First-principles data

PBEsol+DMFT at 600 K run on CaMnGe2O6 (space group #15) finished: magnetic-ion character at the poorer band edge in DMFT, set to 0 if gapless or if a wide band determines the gap = 0.00 %, site-averaged persistent magnetic moment μ_Mn in DMFT = 4.84 μ_B